First-principles data

r2SCAN gives Fe3Rh4Zn (R-3m) an interband ε2 (3 eV) of 21 and an interband ε2 (5 eV) of 6.1.